DFT results

## F/Si(100)-(2×1) (1 ML, one F per dimer atom), Si atom (in C2H8NSi; bonded to 2 H and N, and to F of the surface) of reacted SiH3(NMe2) (split into C2H8FNSi (with F from the slab, with no bond to the surface) and H (on Si)), θ = 0.85 nm⁻²
PBEsol ΔSCF on r2SCAN+rVV10 geometries results
remark: not checked against measurements; other products may be lower
core-level Si 2p3/2 binding-energy shift (relative to Si bonded to 3 H and N in gaseous SiH3(NMe2)): 0.51 eV